DFT results

compound; system; method; remark; E_seg, energy with the dopant at the segregated site minus that with it at the film center [eV per Sr]
a free-standing (111) film of 6 cation layers cut from monoclinic (P21/c) ZrO2; bare, doped with 1 Sr for Zr and 1 O vacancy per 49 Å² cell, dopants in the second cation layer; r²SCAN+rVV10; "this method missed its lab check; includes a lasting rearrangement of the host"; -1.122
M-phase (P21/c) Hf0.5Zr0.5O2 (-111) film with 6 layers of metal ions and vacuum on both sides; Hf and Zr in alternate planes, with 2 H2O taken up on each face, doped with 1 Sr for Hf and 1 O vacancy per 44 Å² cell, dopants in the outermost cation layer at the face with the higher vacuum level before doping; r²SCAN+rVV10; this method missed its lab check; -2.230